Al3AsSb2 (space group P3m1), -0.8% biaxial strain in the (0001) plane | PBEsol | calculated band-gap energy 0.42 eV
Ga4PAs2Sb (space group R3m) | PBEsol (remark: without LO-TO splitting) | maximum zone-center phonon frequency (no LO-TO splitting) 351 cm-1
Ti2SiC (space group P4/mmm), uniaxially strained by -1% along [100] | TPSS | calculated band-gap energy 0.00 eV
B20 PtAl (space group P213), +1.5% shear strain between [110] and [001] | PBEsol (remark: without LO-TO splitting) | maximum zone-center phonon frequency (no LO-TO splitting) 348 cm-1